Pt(acac)2–purge–SiH₂I₂–purge sequence for thermal ALD of PtSi on the Si-terminated PtSi(011) substrate (lattice constants b < a < c), doses: 10 Pa for 2 s then 100 Pa for 10 s, with 5 s purges, acac: acetylacetonate by a mean-field microkinetic model on RPBE//rev-vdW-DF2 (worse than guessing on published processes) (remark: this model missed its lab check; the model has no sink for the precursor's carbon, so any that stays limits growth; saturation is unsure, as dense layers rebuild the surface; no growth of PtSi; that may be false, as this functional puts deposition too far uphill) => net Pt growth per cycle (100 °C) 0.00 atoms/nm², net Si growth per cycle (100 °C) 0.00 atoms/nm², net Pt growth per cycle (200 °C) 0.00 atoms/nm², net Si growth per cycle (200 °C) 0.00 atoms/nm², net Pt growth per cycle (300 °C) 0.00 atoms/nm², net Si growth per cycle (300 °C) 0.00 atoms/nm²